{"formula": "ordered InAl0.5Ga0.5Te3", "sg": "P1, #1", "xc": "PBEsol", "formation energy [eV/atom]": -0.29}
{"formula": "MgCd2Te3", "sg": "Cmc21", "case": "-2.25% uniaxial strain along [001]", "xc": "PBEsol", "energy relative to the unstrained cell [meV/atom]": 2.636, "uniaxial stress, positive in tension [GPa]": -1.097}
{"formula": "HgZnCdSe3", "sg": "Cc, #9", "xc": "r2SCAN", "formation energy [eV/atom]": -0.61}
{"formula": "SrCa5O6", "sg": "C2/m", "case": "-1.5% biaxial strain in the (001) plane, other dimensions held", "xc": "HSE06", "calculated smallest direct gap [eV]": 5.448}
{"formula": "BaSrHgAs2", "sg": "Cmc21", "xc": "r2SCAN", "lowest optical phonon at the zone centre (negative if imaginary) [cm⁻¹]": 43.53}
{"formula": "LuScTa2O8", "sg": "I-4m2, #119", "xc": "LDA", "calculated band gap [eV]": 3.91}
{"formula": "ordered In0.5Ga2.5Te2", "sg": "Cm, #8", "xc": "LDA", "volume [Å³/atom]": 24.5}
{"formula": "FeIr4Ge3", "sg": "P4/mmm", "xc": "PET-OMat-S (machine-learned potential)", "lowest optical phonon at the zone centre (negative if imaginary) [cm⁻¹]": 26.27}
{"formula": "Ca4AsP11", "sg": "P1", "case": "-1% biaxial strain in the (100) plane", "xc": "GW (G0W0@PBE)", "calculated smallest direct gap [eV]": 1.970}
{"formula": "Nb2W", "sg": "I4/mmm, #139", "xc": "mBEEF", "volume [Å³/atom]": 16.7}
{"formula": "ordered Sr0.5Ca0.5Ir2Ge2", "sg": "Cmmm, #65", "xc": "vdW-DF-C09", "volume [Å³/atom]": 18.4}
{"formula": "BaInFeF6", "sg": "P3m1", "xc": "r²SCAN+rVV10", "formation energy [eV/atom]": -3.01}
{"formula": "cyclohexaselenium (Se)", "case": "at 8 GPa", "xc": "PET-MAD-S 1.6+D3(BJ) (machine-learned potential)", "lowest optical phonon at the zone centre (negative if imaginary) [cm⁻¹]": 94.54}
{"formula": "ordered Al0.5In0.5N", "sg": "P-4m2, #115", "case": "+3% uniaxial strain along [100], other dimensions held", "xc": "PBEsol", "remark": "doubtful", "static dielectric constant": 11.6}
{"formula": "Zn2Hg4Se3S3", "sg": "P1", "xc": "HISS+SOC", "calculated band gap [eV]": 1.27}
{"formula": "MgSe", "sg": "P4/nmm, #129", "xc": "rev-vdW-DF2", "volume [Å³/atom]": 23.8}
{"formula": "ordered AgI0.25Cl0.75", "sg": "Pm-3m, #221", "xc": "HSE06", "remark": "doubtful: it includes the strain energy of another functional's geometry", "energy of mixing from AgCl and AgI in the Fm-3m structure [meV/atom]": 15.67}
{"formula": "Ag2CuAl", "sg": "P2/m, #10", "xc": "r2SCAN", "formation energy [eV/atom]": 0.00}
{"formula": "ScHf3N4", "sg": "Pm-3m, #221", "xc": "PBEsol", "lattice constant a [Å]": 4.488, "density [g/cm³]": 11.69, "mean distance to the nearest neighbour [Å]": 2.244}
{"formula": "ScPd2Cu", "sg": "I4/mmm", "xc": "PET-OMat-S (machine-learned potential)", "bulk modulus [GPa]": 133}
{"formula": "Li5PSe", "sg": "P4/mmm, #123", "case": "on the lattice of Li5PS", "xc": "r2SCAN", "remark": "without LO-TO splitting", "highest zone-center phonon frequency [cm-1]": 495}
{"formula": "BaSnO3", "sg": "R-3c, #167", "xc": "GW (G0W0@PBE)", "calculated band gap [eV]": 2.32, "observed": "BaSnO3 (cubic perovskite, Pm-3m): band gap 2.99 eV (single crystal, 298 K, indirect, melt-grown, undoped, optical absorption)"}
{"formula": "La2AuSi", "sg": "Amm2, #38", "xc": "PBEsol", "remark": "without LO-TO splitting", "highest zone-center phonon frequency [cm-1]": 233}
{"formula": "YScAl2N4", "sg": "R3m", "case": "-2.4% biaxial strain in the (10-10) plane", "xc": "HSE06", "calculated smallest direct gap [eV]": 2.225}
{"formula": "Ga2BP3", "sg": "Cmc21, #36", "case": "+1.5% uniaxial strain along [010]", "xc": "PET-OMAD-S (machine-learned potential)", "volume [Å³/atom]": 16.9}
{"formula": "YVCu2Te4", "sg": "P2/m, #10", "xc": "r²SCAN+D3(BJ)-ATM", "formation energy [eV/atom]": -0.65}
{"formula": "ordered GaP0.4As0.6", "sg": "R3m, #160", "xc": "PBEsol", "remark": "without LO-TO splitting", "highest zone-center phonon frequency [cm-1]": 367}
{"formula": "ordered Hf2In0.5Ga0.5", "sg": "C2/m, #12", "case": "on the lattice of Ti4InGa", "xc": "HSE06", "density of states within about 0.2 eV of the Fermi level [states/eV per atom]": 0.346}
{"formula": "Sr2SiS4", "sg": "Ama2, #40", "xc": "r2SCAN", "volume [Å³/atom]": 25.4}
{"formula": "Ba2SrPbTe2S2", "sg": "P2/m, #10", "xc": "MS2", "remark": "doubtful", "mean electron effective mass [m_e]": 0.47}
{"formula": "Mg4InSn", "sg": "P4/mmm, #123", "xc": "PET-MAD-S 1.6 (machine-learned potential)", "shear modulus (Hill average) [GPa]": 28.01, "Young's modulus (Hill average) [GPa]": 68.28, "elastic constant C11 [GPa]": 77.98, "elastic constant C12 [GPa]": 18.30, "elastic constant C13 [GPa]": 25.75, "elastic constant C33 [GPa]": 68.85}
{"formula": "PbHg2MgTe2S2", "sg": "C2, #5", "xc": "PET-MAD-S 1.6 (machine-learned potential)", "elastic Debye temperature [K]": 130.9}